Simulation summary

NbTi [P3m1, trigonal] / PET-OMat-S (machine-learned potential) / atomic volume: 18.1 Å^3/atom
RuNaBa2O6 [Fm-3m, cubic] / r2SCAN meta-GGA / atomic volume: 14.0 Å^3/atom
L12 NiFe3 / GGA-PBEsol / atomic volume: 10.6 Å^3/atom
Mg6ZnO7 [R-3m], +1% uniaxial strain along [11-20] / GGA-PBEsol / atomic volume: 9.5 Å^3/atom